* Fr2Hg3Po2 [C2/m, monoclinic]: r2SCAN+rVV10 minimum Hg–Hg interatomic distance 2.76 Å, first-neighbor distance r(Hg–Po) 2.98 Å, first-neighbor distance r(Fr–Hg) 3.80 Å
* Y2CoIr [Fm-3m, cubic]: DFT (r2SCAN) first-neighbor distance r(Y–Co) 2.95 Å, first-neighbor distance r(Y–Ir) 2.95 Å